RPBE//rev-vdW-DF2 run on an adlayer of NH on Ru(10-11), 0.93 nm² cell (remark: the surface itself rearranges; a forced packing, past saturation) finished: ΔE_f per adsorbate at 16.2 nm^-2 vs. NH₃(g) and H₂(g), mean = 0.97 eV
HSE06 on r²SCAN geometries run on amorphous Ga-Zn oxide (Ga:Zn = 1:1), Ga atom (neighbours O at 1.86, 1.88, 2.01 and 2.14 Å; H at 1.59 Å; nearest metal Ga at 2.86 Å; 1.59 Å from the defect) at an O vacancy holding one H (charge 0; as H on metal; the missing O was bonded to 2 Ga and 1 Zn; nearest metals Ga at 1.9 Å, Ga at 1.9 Å, Zn at 2.0 Å, Ga at 3.6 Å and Ga at 3.6 Å) (remark: a learned potential made the glass; it may ionize in a larger cell; this form is never the stable one in HSE06) finished: N_s↑ − N_s↓ in the atom's PAW sphere = 0.028 electrons, spin-up minus spin-down p occupancy of the atom's PAW sphere = 0.024 electrons, local d spin magnetization in the PAW sphere = 0.003 electrons
RPBE run on θ-CuAl₂ (112)[11̄0] STGB containing P substituted for Al, 1.21 solute atoms/nm² (remark: not checked against measurements; may include another fault beside the boundary; a lower structure may exist) finished: segregation energy from the same sort of site in bulk CuAl₂ (negative if bound) at the most stable site = -0.25 eV
B2GP-PLYP-D3(BJ)//ωB97X-D3(BJ) run on gas-phase dissociative electron attachment e⁻ + nPrCOOH → CH2C(O)OH⁻ + C2H5, parent molecule: butyric acid (remark: not checked against measurements) finished: E_th (thermochemical, 0 K) = 1.81 eV
a mean-field microkinetic model on optB88-vdW//rev-vdW-DF2 (worse than guessing on published processes) run on Mo growth on Mo(110) by thermal ALD, half-cycle A: Mo(CO)₆, half-cycle B: CH₃OH, doses: 10 Pa for 2 s then 100 Pa for 10 s, with 5 s purges (remark: this model missed its lab check; the model has no sink for the precursor's carbon, so any that stays limits growth; saturation is unsure, as dense layers rebuild the surface; unlimited, CVD-like growth from an endless supply of gas, with solid C favoured) finished: net per-cycle Mo growth at 100 °C = 0.64 atoms/nm², net per-cycle Mo growth at 200 °C = 310 atoms/nm², net per-cycle Mo growth at 400 °C = 8100 atoms/nm²
HSE06 on r²SCAN geometries run on amorphous InGaZnO4, O atom (bonded to 2 Ga and 1 Zn; 2.70 Å from the defect) at an O vacancy holding two H (charge 0; as two H on metals; the missing O was bonded to 2 In and 1 Ga; nearest metals In at 2.0 Å, Ga at 2.0 Å, In at 2.9 Å, Ga at 3.6 Å and Ga at 3.9 Å) (remark: such values missed their lab check; a learned potential made the glass; includes a lasting rearrangement of the glass) finished: ¹⁷O quadrupole coupling constant (C_Q) = 5.45 MHz
RPBE//rev-vdW-DF2 run on dissociation step acacH(ad) → acac(ad) + H(ad) on the Ir(111) facet, Hacac: acetylacetone (enol), acac: acetylacetonate finished: saddle-point energy with respect to the gaseous reactant = 0.83 eV
HSE06 hybrid DFT run on zinc blende GeSi (space group F4̄3m, #216), (v_{Si} + v_{Ge}) complex, an ordered alloy, charge -2, spin 1, about Cs symmetry, nucleus: Ge with 3 Si at 2.41 to 2.44 Å, 3.41 Å from the atom with the most spin finished: spin density integrated over the atom's Voronoi cell = 0.263 electrons, N_s↑ − N_s↓ in the atom's PAW sphere = 0.063 electrons, site-projected net spin of p character (PAW sphere) = 0.100 electrons, d-projected spin magnetization within the atom's PAW sphere = 0.002 electrons